{"formula": "gaseous LuH3⁻", "case": "doublet, anion of: lutetium trihydride", "xc": "ωB97X-D3(BJ)", "distance from the lutetium centre to a ligand hydrogen atom [Å]": 1.994, "H-Lu-H bond angle [deg]": 107}
{"formula": "gaseous LuH3", "case": "name: lutetium trihydride", "xc": "ωB97X-D3(BJ)", "distance from the lutetium centre to a ligand hydrogen atom [Å]": 1.946, "H-Lu-H bond angle [deg]": 120}